Calculated properties

According to r2SCAN, ZrMn4As2 in P42/mnm has a computed band gap of 0.0 eV. According to r2SCAN+U, Li5Al3V2O10 in P1 has a volumetric mass density of 3.80 g/cm^3 and an E_compound − E_competing phases of 37 meV/atom.